orthorhombic SeO2 (Cccm); r²SCAN+rVV10; calculated band gap 4.17 eV
hexagonal KLiMoO4 (P63); an optimally tuned hybrid with spin-orbit coupling; calculated band gap 7.61 eV
zinc-blende AlP (F-43m); DD-r²SCANH; calculated band gap 2.59 eV; vs lab value: band gap = 2.5 eV (300 K)
trigonal Lu4O5S (P-3m1); DFT-PBE; calculated band gap 3.12 eV